Task: estimate the LAK on r2SCAN geometries result for an O atom (bonded to 2 Ga and 1 Zn at 1.83 to 2.06 Å) in low-density non-crystalline InGaZnO4 (mass density 4.75 g/cm³) (quenched sample no. 5, free of defects) (remark: such values missed their lab check; a learned potential made the glass).
Answer: ¹⁷O quadrupolar coupling constant C_Q 4.96 MHz